Q: What does HSE06 on r2SCAN geometries give for a Ga atom (bonded to 4 O; 3.78 Å from the defect) at interstitial H (charge -1; as a hydroxyl; nearest metals Ga at 2.4 Å, Ga at 2.5 Å, Ga at 2.5 Å, Ga at 2.7 Å and Ga at 2.8 Å) in amorphous In-Ga oxide (In:Ga = 1:5) (remark: such values missed their lab check; a learned potential made the glass; metals trap two of the electrons, and in HSE06 such forms are almost never as stable as charge +1)?
A: The C_Q(⁷¹Ga) is 26.5 MHz.

Q: What does LAK on r2SCAN geometries give for a Ga atom (bonded to 4 O; 3.13 Å from the defect) at an O vacancy holding two H (charge 0; as two H on metals; the missing O was bonded to 1 In and 2 Ga; nearest metals Ga at 2.0 Å, Ga at 2.2 Å, In at 2.3 Å, Ga at 2.8 Å and Ga at 3.5 Å) in a-InGaO (In:Ga = 1:2) (remark: such values missed their lab check; a learned potential made the glass)?
A: The C_Q(⁷¹Ga) is 25.8 MHz.

Q: What does LAK on r2SCAN geometries give for a Ga atom (bonded to 4 O; 2.77 Å from the defect) at interstitial H (charge -1; as H on metal; nearest metals Ga at 1.7 Å, Ga at 1.8 Å, Ga at 2.8 Å, Ga at 3.0 Å and Ga at 3.6 Å) in amorphous Ga-Zn oxide (Ga:Zn = 5:1) (remark: such values missed their lab check; a learned potential made the glass; usually not the lowest form at this charge; includes a lasting rearrangement of the glass)?
A: The C_Q(⁷¹Ga) is 22.2 MHz.

Task: estimate the r2SCAN result for a Ga atom (bonded to 4 O at 1.81 to 1.96 Å) (the lower in coupling of 2 such) in a-GaZnO (Ga:Zn = 2:1) (sample 4, generated by quenching, no defect introduced) (remark: such values missed their lab check; a learned potential made the glass).
Answer: C_Q(⁷¹Ga) 19.8 MHz and electric-field-gradient (EFG) asymmetry η 0.09

Task: estimate the HSE06 on r2SCAN geometries result for a Ga atom (bonded to 4 O; 3.77 Å from the defect) at an O vacancy (charge +2; the missing O was bonded to 2 Ga and 2 Zn; nearest metals Ga at 1.8 Å, Ga at 2.0 Å, Zn at 2.1 Å, Zn at 2.6 Å and Zn at 3.4 Å) in a-GaZnO (Ga:Zn = 1:1) (remark: such values missed their lab check; a learned potential made the glass).
Answer: C_Q(⁷¹Ga) 15.6 MHz

Task: estimate the r2SCAN result for a Ga atom (bonded to 6 O at 1.96 to 2.07 Å) in amorphous oxide with a metal composition of In:Ga:Zn = 1:4:1 (sample 5, generated by quenching, no defect introduced) (remark: such values missed their lab check; a learned potential made the glass; the sign means little, as η is near 1).
Answer: C_Q(⁷¹Ga) -8.3 MHz and electric-field-gradient (EFG) asymmetry η 0.91